{"compound": "scandium nickel arsenide (Sc3Ni4As4)", "space_group": "Immm, no. 71", "method": "isotropic Eliashberg theory in r2SCAN", "isotropic Eliashberg T_c [K]": 0.0}
{"compound": "copper silicide (Cu8Si)", "space_group": "I4/mmm, no. 139", "method": "isotropic Eliashberg theory in r2SCAN", "isotropic Eliashberg T_c [K]": 0.0}
{"compound": "scandium magnesium carbide (Sc3MgC4)", "space_group": "Immm, no. 71", "system": "spin-orbit: if heavy", "method": "isotropic Eliashberg theory in r2SCAN", "isotropic Eliashberg T_c [K]": 0.1}
{"compound": "intermetallic Sm4RhIn", "space_group": "F-43m, no. 216", "method": "isotropic Eliashberg theory in PBEsol", "isotropic Eliashberg T_c [K]": 0.4}
{"compound": "Nb4SiC2", "space_group": "Cmcm, no. 63", "method": "isotropic Eliashberg theory in PBEsol", "isotropic Eliashberg T_c [K]": 0.4}
{"compound": "scandium zirconium nitride (Sc2ZrN3)", "space_group": "Immm, no. 71", "method": "isotropic Eliashberg theory in r2SCAN", "isotropic Eliashberg T_c [K]": 0.2}
{"compound": "scandium bismuth selenide (Sc3Bi2Se)", "space_group": "Fddd, no. 70", "method": "isotropic Eliashberg theory in r2SCAN", "isotropic Eliashberg T_c [K]": 0.0}
{"compound": "La2PdCu3", "space_group": "Fmmm", "method": "isotropic Eliashberg theory in r2SCAN", "isotropic Eliashberg T_c [K]": 1.4}
{"compound": "Sc3AsTe2", "space_group": "C2/c, no. 15", "method": "isotropic Eliashberg theory in r2SCAN", "isotropic Eliashberg T_c [K]": 0.0}
{"compound": "Ti3GeN2", "space_group": "P63/mmc, no. 194", "method": "isotropic Eliashberg theory in r2SCAN", "isotropic Eliashberg T_c [K]": 3.1}
{"compound": "Ti3ON", "space_group": "Imm2, no. 44", "system": "spin-orbit: if heavy", "method": "isotropic Eliashberg theory in r2SCAN", "isotropic Eliashberg T_c [K]": 6.1}
{"compound": "cubic Laves phase CaRh2", "measured": "superconducting temperature = 6.4 K (C15)", "method": "isotropic Eliashberg theory in PBEsol", "isotropic Eliashberg T_c [K]": 15.6}
{"compound": "hafnium nitride (Hf4N3)", "space_group": "C2/m, no. 12", "method": "isotropic Eliashberg theory in r2SCAN", "isotropic Eliashberg T_c [K]": 1.2}
{"compound": "Y8C3O", "space_group": "R-3m, no. 166", "method": "isotropic Eliashberg theory in r2SCAN", "isotropic Eliashberg T_c [K]": 0.0}
{"compound": "Hf2CS MAX phase", "space_group": "P63/mmc, no. 194", "method": "isotropic Eliashberg theory in r2SCAN", "isotropic Eliashberg T_c [K]": 0.0}
{"compound": "intermetallic AgCd5", "space_group": "Cm, no. 8", "method": "isotropic Eliashberg theory in PBEsol", "isotropic Eliashberg T_c [K]": 0.0}